Simulation summary

At the DFT (PBEsol) level, YAl2Si2 (yttrium aluminum silicide) in P-3m1 shows an enthalpy of formation of -0.41 eV atom⁻¹.
According to PBE+U, Li2PdCrO4 (lithium palladium chromium oxide) in C2/m has a magnetic moment per atom of 0.12 μ_B/atom.
At the DFT (PBE) level, RhIr2 in P-3m1 (on the lattice of RhCo2) shows a nearest-neighbor distance averaged over all atoms of 2.567 Å and an average Ir-site bond length (12 nearest neighbors) of 2.593 Å.
At the r²SCAN+D4 level, BeCd2HgTe4 (beryllium cadmium mercury telluride) in Pm shows a calculated smallest valence-to-conduction band gap at the same k-point of 0.974 eV.
According to SevenNet-l3i5 (machine-learned potential), TaPV2O10 in P4 (remark: without LO-TO splitting) has a highest phonon wavenumber at q = 0 (without LO–TO splitting) of 1153 cm-1.
At the DFT (PBE) level, the Ni-Cu-Sn compound Ni3Cu3Sn2 in Pmm2 (+1.2% uniaxial strain parallel to [001]) shows a lattice parameter along the a axis of 4.336 Å, a b lattice parameter of 5.397 Å, a c-axis lattice parameter of 4.698 Å, a ρ_calc of 9.126 g/cm^3, a nearest-neighbor distance averaged over all atoms of 2.616 Å and a shortest center-to-vertex distance in the Ni coordination polyhedron of 2.577 Å.
At the PBE+D3 level, Al4TeSeS2 in P3m1 shows a calculated smallest valence-to-conduction band gap at the same k-point of 1.220 eV.
At the PET-MAD-S 1.6 (machine-learned potential) level, MgZnHgTe3 (magnesium zinc mercury telluride) in C222 shows a volume of 32.4 Å3/atom.